Formula	System	Theory	Remark	Lowest bound-state energy found, referenced to the separated reactants [eV]
fluorinated beta-Ga2O3(010), 11.6 F/nm²	ligand transfer F* + SiHCl(CH3)2 → Cl* + SiHF(CH3)2, which hands Cl to a top Ga atom (originally bonded to 3 F and 2 O), 1.37 nm² surface cell	rev-vdW-DF2//r2SCAN+rVV10	not checked against measurements; the surface is metastable, as it has a lower form	-1.61